Calculated properties

Q: What does MACE-MPA-0 (machine-learned potential) give for Cu<sub>2</sub>SrO<sub>2</sub> (I4<sub>1</sub>/amd) (+2% biaxial strain in the (100) plane)?
A: The total energy per atom referenced to zero strain is 5.358 meV/atom and the mean in-plane stress σ<sub>∥</sub> (positive = tensile) is 2.712 GPa.

Q: What does HSE06 hybrid DFT give for InB<sub>3</sub>N<sub>4</sub> (Amm2) (+0.75% biaxial strain in the (010) plane)?
A: The a-axis lattice constant is 2.660 Å, the unit-cell parameter b is 7.024 Å, the cell length c is 8.378 Å, the volumetric mass density is 4.313 g cm⁻³, the mean NN distance is 1.533 Å and the min. N–1NN distance is 1.330 Å.